* orthorhombic YV2Co10 (Immm, orthorhombic): DFT-r2SCAN nearest neighbours (V–V) 2.23 Å, nearest neighbours (Co–Co) 2.32 Å, nearest neighbours (Y–Co) 2.97 Å
* orthorhombic V12FeSn3 (Pmmm, orthorhombic): DFT-r2SCAN nearest neighbours (V–V) 2.20 Å, nearest neighbours (V–Fe) 2.59 Å, nearest neighbours (V–Sn) 2.71 Å
* Y2CO (C2/c): DFT-r2SCAN nearest neighbours (Y–C) 2.45 Å, nearest neighbours (Y–O) 2.48 Å
* Tl3LaSb2Te6 (C2/m): r2SCAN+rVV10 nearest neighbours (Sb–Te) 3.07 Å, nearest neighbours (La–Te) 3.21 Å, nearest neighbours (Tl–Te) 3.35 Å